In the lab, Pt0.5Ni0.5 (alloy, disordered fcc, Fm-3m) shows a band gap of 0 eV (a metal, no gap). HSE06 predicts that CuAu-type PtNi has a calculated band gap of 0.00 eV. r²SCAN gives Ga2InB2As5 in Imm2 a calculated band gap of 0.29 eV. mBEEF gives Sr2Pd4As3 in I-4m2 (at 4 GPa) a calculated band gap of 0.00 eV. rev-vdW-DF2 gives ScPS4 in P-1 (-2.25% biaxial strain in the (001) plane) a calculated band gap of 1.60 eV. Measurements on FeB (Pnma) find a band gap of 0 eV (a metal, no gap). LDA gives FeB in P-6m2, #187 a calculated band gap of 0.00 eV. PBEsol predicts that Mo2V2C3 in R3m, #160 (8 GPa) has a calculated band gap of 0.00 eV. PBE0 predicts that CH4N2O in Pnma, #62 has a calculated band gap of 7.64 eV. HISS gives Fe4PdPtB4 in P4/m, #83 (opposite spins on successive (001) layers) a calculated band gap of 0.00 eV. WC predicts that ordered CsLaS0.5Se1.5 in P3m1, #156 has a calculated band gap of 2.11 eV. HSE06 predicts that ZrTiSnSe6 in P3m1 (remark: doubtful) has a calculated band gap of 0.69 eV. HISS gives ordered Ti0.5Zr0.5WC2 in P2/m, #10 a calculated band gap of 0.00 eV. HSE06 predicts that ordered Sr3Si0.75Ge0.25O in Pm, #6 (uniaxially strained by -1.5% along [001]) has a calculated band gap of 0.77 eV. HSE06 gives TiWAl10 in P312, #149 a calculated band gap of 0.00 eV. HSE06 gives ordered Hg0.25Cd0.75S0.875Se0.125 in P3m1, #156 (biaxial ε∥ = -1%, (11-20) plane) a calculated band gap of 1.30 eV. AM05 predicts that Pt3Ir2CuAl6 in Cmmm has a calculated band gap of 0.00 eV. HSE06 predicts that AlPS2Se2 in P1, #1 has a calculated band gap of 2.81 eV. HSE06+D3(BJ) gives C7H3ClN2O2 in P-1, #2 a calculated band gap of 3.80 eV. PBEsol predicts that Cr2GaN in R-3m, #166 has a calculated band gap of 0.00 eV. r²SCAN predicts that Sc3Ag3VS8 in R-3m (on the lattice of Sc3Ag3VSe8) has a calculated band gap of 0.00 eV. MS-B86bl gives SrAuO2 in C2/m, #12 (uniaxially strained by -1.5% along [010]) a calculated band gap of 1.77 eV. r2SCAN+rVV10 gives C14H26NiO6 in P-1 a calculated band gap of 2.61 eV. SG4 gives tetragonal TaRu (uniaxial strain ∥ [001]: +1.5%, transverse dimensions constant) a calculated band gap of 0.00 eV. PBEsol0 gives Ba3SSe2 in P-3m1, #164 (biaxial ε∥ = +2%, (11-20) plane) a calculated band gap of 3.41 eV. HSE06 gives Zr2CrMnCo2 in Cmcm, #63 (biaxial ε∥ = +1.5%, (100) plane) (remark: doubtful: it relaxed to a cell whose proportions differ from the given one's by over 8%) a calculated band gap of 0.00 eV.